First-principles data

Li4NiRh3O8 [R-3m], double counting: following, kelvin: 600 by PBEsol+DMFT at 600 K => magnetic-ion share of the DMFT DOS at the gap edge where that share is smaller (0 if gapless or if a wide band sets the gap) 0.0 %
Ir2VGa [I4/mmm, tetragonal] by r2SCAN meta-GGA => bulk modulus K 272 GPa
Na2ZnH4 [Fddd, orthorhombic] by GGA-PBE => volumetric mass density 2.09 g/cm³, formation energy ΔE_cp relative to the most competing phases -23 meV/atom, cohesion energy 1.92 eV per atom
BiCl3 [P2_1/m, monoclinic] by DD-r2SCANH with spin-orbit coupling => calculated band gap 3.99 eV